r²SCAN+U+rVV10 shifted to the HSE06 gap gives Ge1 Mn1 O2 (P21) a calculated onset above band gap of 0.37 eV, an onset of direct absorption at 10 per μm of 2.76 eV, a direct absorption at 589 nm of 0.00 per μm and an efficiency of an ideal solar cell 0.5 μm thick by direct absorption of 7.6 %.
r²SCAN+U+rVV10 shifted to the HSE06 gap gives Br1 Cr3 I6 Se1 (P3m1) a calculated onset above band gap of 0.32 eV, an onset of direct absorption at 10 per μm of 2.00 eV, a direct absorption at 589 nm of 22 per μm and an efficiency of an ideal solar cell 0.5 μm thick by direct absorption of 22.6 %.
r²SCAN+rVV10 shifted to the HSE06 gap predicts that C18H12N6NiS4 (P-1) has a calculated onset above band gap of 0.02 eV, an onset of direct absorption at 10 per μm of 2.35 eV, a direct absorption at 589 nm of 0.00 per μm and an efficiency of an ideal solar cell 0.5 μm thick by direct absorption of 17.4 %.
r²SCAN+rVV10 shifted to the HSE06 gap predicts that As8 Ca5 (C2/m) has a calculated onset above band gap of 0.49 eV, an onset of direct absorption at 10 per μm of 1.95 eV, a direct absorption at 589 nm of 26 per μm and an efficiency of an ideal solar cell 0.5 μm thick by direct absorption of 19.4 %.